Computed values

formula  symmetry  system  theory  result
CoSi2  Fm-3m  free-standing 1.13 nm thick (110) film, 6 atomic layers, with 5 O atoms/nm² adsorbed in an ordered layer on the top face  r²SCAN  O height above the topmost atom of the film 1.07 angstrom; closest contact distance from adsorbed oxygen to any silicon atom 1.69 angstrom
Ta  Im-3m  freestanding (110) thin film (t = 1.17 nm), slab of 5 atomic layers, ordered O adlayer (6.5 atoms/nm²) on the top surface  r²SCAN  O height above the topmost atom of the film 1.07 angstrom; closest contact distance from adsorbed oxygen to any tantalum atom 2.02 angstrom
MoSi2  I4/mmm  free-standing 0.68 nm thick (110) film, 3 atomic layers, with 5.6 O atoms/nm² adsorbed in an ordered layer on the top face  r²SCAN  O height above the topmost atom of the film 1.17 angstrom; closest contact distance from adsorbed oxygen to any silicon atom 1.81 angstrom; closest contact distance from adsorbed oxygen to any molybdenum atom 2.25 angstrom
MoP  P-6m2  freestanding (0001) thin film (t = 0.8 nm), thickness 5 atomic layers, two Mo-terminated surfaces, plus an ordered top-side O adlayer, areal density 5.5 at./nm²  r²SCAN  O height above the topmost atom of the film 1.07 angstrom; closest contact distance from adsorbed oxygen to any molybdenum atom 2.00 angstrom